Computed values

Q: What does one-shot HSE06 on r2SCAN+rVV10 orbitals and geometries give for a free-standing (100) slab of monoclinic (P21/c) HfO2 with 8 cation layers (clean slab) (remark: not checked against measurements; the k-mesh can miss a band edge)?
A: The E_vac − E_CBM(bulk) averaged over both faces is 2.91 eV.

Q: What does rev-vdW-DF2 give for the band of the antisymmetric deformation of CH3 bonded to C (mixed with the antisymmetric deformation of CH3 bonded to O; 4 modes per cell) at the reacting site after the step O-H* + Hf(MeCp)2Me(OMe) → O-Hf(MeCp)2(OMe)* + CH4 on hydroxylated α-Al2O3(0001) slab bearing 15.3 bridging OH per square nanometer of surface (cell area 1.4 nm²) (remark: not checked against measurements; the product may have lower forms)?
A: The out-of-plane IR intensity per cell is 8.6 km/mol.

Task: estimate the CCSD(T)//ωB97X-D3(BJ) result for the gas-phase dissociative ionization e⁻ + CuCl(CNMe) → CuCl + CNMe⁺ + 2 e⁻ (CNMe: methyl isocyanide) (remark: not checked against measurements).
Answer: E_th (thermochemical, 0 K) 13.70 eV

Task: estimate the HSE06 result for V_O + 2 H near the a-HfO2/a-InGaZnO4 interface (a-HfO2 side of interface 1, d = 5.7 Å) (remark: one site in one model; a lower structure may be missing; not checked against measurements).
Answer: energy released on binding 2 free H atoms at constant charge +2 4.56 eV

Task: estimate the RPBE result for O at the Σ17 (530)[001] symmetric tilt boundary in bcc Mo (area per solute atom of 0.87 nm²) (remark: the same calculation in r2SCAN missed its lab check).
Answer: impurity segregation energy at the preferred site with respect to an interstitial position in bulk Mo (negative = exothermic) -2.09 eV

Task: estimate the HSE06 (relaxed in HSE06) result for amorphous gallium zinc oxide (Ga:Zn = 1:2 in atomic ratio) with interstitial hydrogen (E_F at CBM, ½H2 as reference state, 156-atom structure no. 2) (remark: a learned potential made the glass; the activation energy is too high, to judge by measurements).
Answer: sum of the lowest formation energy and the long-range migration barrier, charge +1 0.56 eV

Q: What does LDA give for the polar Pca2₁ phase of HfO2 with 3.12 cat.% Y and 3.12 cat.% Ta (zero pressure, one Hf30YTaO64 SQS) (remark: not checked against measurements)?
A: The Hill average of the bulk modulus, K_H is 236 GPa and the G_VRH is 119 GPa.

Task: estimate the HSE06 ΔSCF result for an As atom (bonded to 2 Ga at 2.45 to 2.49 Å and 2 In at 2.63 to 2.64 Å; 2.9 Å into the In0.5Ga0.5As from the interface) in a stack of Al2O3 on In0.5Ga0.5As(110) (remark: atoms' shifts narrowly missed their lab check; one small model of the interface; the alloy is an ordered stand-in).
Answer: ΔE_B(As 3d) referenced to the average line position inside the In0.5Ga0.5As 0.10 eV

Q: What does HSE06 on r2SCAN geometries give for a Zn atom (bonded to 4 O; 3.37 Å from the defect) at interstitial H (charge +1; as a hydroxyl; nearest metals Zn at 2.5 Å, Zn at 2.5 Å, Zn at 2.5 Å, In at 2.6 Å and In at 2.7 Å) in amorphous mixed oxide of indium, gallium and zinc in the atomic proportions 2:1:2 (remark: such values missed their lab check; a learned potential made the glass; the structure isn't a minimum in HSE06; the sign means little, as η is near 1)?
A: The C_Q (e²qQ/h) of ⁶⁷Zn is -18.1 MHz.

Task: estimate the optB88-vdW//rev-vdW-DF2 result for the reaction Ru(C2H4)Cl3* → RuCl3* + C2H4* on Ru(0001) (remark: the same calculation in rev-vdW-DF2 missed its lab check; further bonds break past the saddle).
Answer: activation energy from the adsorbed reactant 0.55 eV

Task: estimate the PBE0-D3(BJ)/SMD//B3LYP-D4 result for OH⁻-induced Si–Si cleavage of Si(OH)F2-SiH3 in water (cluster model for Si) (associative pathway, 3 additional explicit waters, etchant concentration 1 mol/L) (remark: this method missed its lab check; the change with temperature is unreliable).
Answer: base-10 logarithm of the per-bond Eyring rate in s⁻¹ at 80 °C and an etchant concentration of 1 mol L⁻¹ 5.2

Task: estimate the PBE0-D3(BJ)//ωB97X-D3(BJ) result for dissociative electron attachment to gas-phase WO(OH)2 yielding W(OH)2⁻ + O (remark: not checked against measurements).
Answer: E_th (thermochemical, 0 K) 7.02 eV